First-principles data

crystal	space group	theory	result
AgAu₄	C2/m	r²SCAN	ε2 at 3 eV excluding the intraband (Drude) term 7.0; ε2 at 5 eV excluding the intraband (Drude) term 4.4
Sc₃PuS₄	R-3m	r²SCAN	reflectivity (450 nm) 31 %; reflectivity (550 nm) 54 %; reflectivity (633 nm) 63 %; reflectivity (650 nm) 64 %